* wurtzite AlN(0001) film sandwiched between Ti-terminated TiN(111) electrodes under short-circuit conditions, 8 cation planes thick, rock-salt TiN strained to fit the film, abrupt single-domain model, with 1/3 N removed for each outermost cation at its top interface, at the bottom electrode: spin-polarized r2SCAN+rVV10 on geometries relaxed without spin (remark: the same calculation in r2SCAN+rVV10 missed its lab check; sensitive to spin; includes any change in the interface's bonding) change in the electron barrier on polarization switching (pointing away from the electrode minus toward it) -0.19 eV
* Zr2Al2O7 with an amorphous structure, reaction Zr-O + NH3 → Zr-NH2 + H-O of one molecule with one Zr-O bond, at one 2.17 Å bond picked as typical, with the attacked Zr bonded to 8 O, and the leaving O to 1 Al and 2 Zr at angles of 97° and 112° to the bond, in the product: r2SCAN+rVV10 (remark: a learned potential made the glass; other bonds change too; the attacked bond doesn't fully break) distance from the attacked Zr to the leaving O 2.30 Å, distance from the attacked Zr to the molecule's N 2.24 Å, distance from the molecule's N to the transferred H 3.27 Å, distance from the leaving O to the transferred H 0.99 Å
* the reaction H2O* → OH* + H* on Ru(0001) precovered with 1.3 dmpd per nm², 1.59 nm² cell, dmpd: 2,4-dimethylpentadienyl: r2SCAN+rVV10//rev-vdW-DF2 (remark: the same calculation in rev-vdW-DF2 missed its lab check on clean surfaces' barriers) activation barrier from the adsorbed reactant 0.67 eV, reverse activation barrier from the separately adsorbed products 1.16 eV
* F-terminated monoclinic HfO2(001) (7.6 bridging F/nm²), surface Hf atom (bonded to 4 O and 2 F, and to S of the adsorbate; 1.0 Å below the adsorbate-free surface's top heavy atom) beside intact adsorbed H2S, coverage 0.95 per nm²: r2SCAN+rVV10 (remark: one of several forms of this termination; the surface is metastable, as it has a lower form) shortest bond length Hf-O 1.94 Å, longest bond length Hf-O 2.24 Å, shortest bond length Hf-F 2.10 Å, longest bond length Hf-F 2.17 Å, bond length Hf-S (to the adsorbate) 2.79 Å
* Au on Si's site with added H near the interface of SiO2 on Si0.75Ge0.25(001) strained to Si, 3.6 Å into the Si0.75Ge0.25 from interface 1: HSE06 hybrid DFT (remark: one site in one model) net spin moment (charge state +1) 1 μB, largest Hirshfeld spin of one atom, on Si (charge state +1) 0.22 μB
* gas-phase silylation reaction Pt(CH3)2(CO)2 + Si2H6 → Pt(SiH3)(CH3)(CO)2 + SiH3CH3: CCSD(T)//ωB97X-D3(BJ) (remark: not checked against measurements) reaction enthalpy at 298 K -80.9 kJ/mol
* 0°-aligned BN bilayer undergoing interlayer slip from Ab-Bc to Ab-Ca stacking, sites lettered from the bottom, anions in capitals: rev-vdW-DF2 (remark: not checked against measurements) peak interlayer shear stress 263 MPa
* Sb-doped 2H-WS2 (P63/mmc) with 1% of S sites substituted (3.7×10²⁰ cm⁻³), bulk layered crystal, periodic array of neutral dopants, at the undoped r2SCAN+rVV10 lattice, no spin-orbit coupling: TASK on r2SCAN+rVV10 geometries (remark: not checked against measurements) Fermi level below the valence band edge (undoped host with as many holes in rigid bands) 0.280 eV, density of states at the Fermi level (undoped host with as many holes in rigid bands) 2e+21 per eV per cm³
* the gas-phase protolysis IrCl3 + (CH3)3CNH2 → Ir((CH3)3CNH)Cl2 + HCl: ωB97M-V//ωB97X-D3(BJ) (remark: this method missed its lab check on activation energies; strong spin-orbit coupling is left out) activation enthalpy at 298 K (from separated reactants, triplet path) -17.9 kJ/mol
* bare (110)-oriented Mo, band of the rock of CH3 bonded to Ga (the higher in wavenumber of 2 such; one mode per cell) at the reacting site after the step GaMe3 → GaMe2* + Me*, 1.1 nm² cell: r2SCAN+rVV10 (remark: such values missed their lab check in r2SCAN+rVV10; the product may have lower forms) harmonic wavenumber 755 cm-1, harmonic wavenumber with D in place of H 579 cm-1
* Cl substituting for Cu at the Σ5 (310)[001] symmetric tilt grain boundary in θ-CuAl2, one solute atom per 0.91 nm²: RPBE (remark: not checked against measurements; the solute relaxes over 1 Å off that site) segregation energy from its most stable form, off the lattice sites beside an empty Cu site, in bulk CuAl2 (negative if bound) (most stable site) -0.65 eV
* diamond (C), Li in an interstitial position, neutral, 1 unpaired electron: DFT (PBEsol) (remark: from a small supercell, whose images affect the defect strongly) distance from Li to C (the 2 nearest C) 1.62 Å, stretching force constant between Li and C (the 2 nearest C) 16.7 eV/Å², distance from Li to C (the 3rd to 4th nearest C) 1.68 Å, stretching force constant between Li and C (the 3rd to 4th nearest C) 13.0 eV/Å², distance from Li to C (the 5th nearest C) 1.79 Å, stretching force constant between Li and C (the 5th nearest C) 8.3 eV/Å²